Computed values

orthorhombic intermetallic ZrNbW (Imma, No. 74) by DFT-r2SCAN -> R at λ = 450 nm 61 %, R at λ = 550 nm 63 %, R at λ = 633 nm 60 %, R at λ = 650 nm 59 %
monoclinic PtTi₄S₈ (platinum titanium sulfide) (C2/m, No. 12) by DFT-r2SCAN -> R at λ = 450 nm 34 %, R at λ = 550 nm 34 %, R at λ = 633 nm 40 %, R at λ = 650 nm 40 %